DFT results

AlH3(NMe3) adsorbed on bare Cu(111), molecular adsorbate, areal density 1.14 nm⁻² | r2SCAN+rVV10 (remark: at best metastable, as a reacted form is lower in r2SCAN+rVV10) | shortest Al_ads–Cu_surf bond distance: 2.46 Å | shortest H_ads–Cu_surf bond distance: 1.60 Å | maximum change in Al–H bond length upon adsorption: 0.177 Å | maximum change in Al–N bond length upon adsorption: 0.025 Å